Computed values

NiP₂Si(112̄0) surface in P3m1 (8.6 Å thick film) was studied in r2SCAN, where its average nearest-neighbor distance equals 2.191 Å, its extent of the slab's atomic coordinates along the surface normal equals 6.947 Å and its minimum atomic pair distance r_min equals 2.122 Å.
The (010) surface of Ag7Cu2 in P-1 (9.6 Å film) was studied in r2SCAN, where its average nearest-neighbor distance equals 2.666 Å, its extent of the slab's atomic coordinates along the surface normal equals 9.008 Å and its minimum atomic pair distance r_min equals 2.574 Å.
MgMo₂Si₂(100) surface in P4/mbm (6.6 Å thick film) was studied in r2SCAN, where its average nearest-neighbor distance equals 2.495 Å, its extent of the slab's atomic coordinates along the surface normal equals 5.149 Å and its minimum atomic pair distance r_min equals 2.452 Å.
Within HSE06, ordered Cd₀.₄Zn₀.₆S₀.₄Te₀.₆(112̄0) surface in R3m (6.3 Å thick film) is found to have an average nearest-neighbor distance of 2.497 Å, an extent of the slab's atomic coordinates along the surface normal of 5.074 Å and a minimum atomic pair distance r_min of 2.269 Å.
Within HSE06, Ba₂O₅RbTa(100) surface in Immm (6.1 Å thick film) is found to have an average nearest-neighbor distance of 2.235 Å, an extent of the slab's atomic coordinates along the surface normal of 4.183 Å and a minimum atomic pair distance r_min of 1.899 Å.
B₄NiZr(010) surface in Cmmm (9.1 Å thick film) was studied in r2SCAN, where its average nearest-neighbor distance equals 1.916 Å, its extent of the slab's atomic coordinates along the surface normal equals 7.727 Å and its minimum atomic pair distance r_min equals 1.658 Å.
The (001) surface of BaCuGa2 in Cmcm (7.1 Å film) was studied in r2SCAN, where its average nearest-neighbor distance equals 2.638 Å, its extent of the slab's atomic coordinates along the surface normal equals 5.680 Å and its minimum atomic pair distance r_min equals 2.390 Å.
The (10-11) surface of Hf4C3 in R-3m (5.6 Å film) was studied in r2SCAN, where its average nearest-neighbor distance equals 2.132 Å, its extent of the slab's atomic coordinates along the surface normal equals 4.963 Å and its minimum atomic pair distance r_min equals 2.034 Å.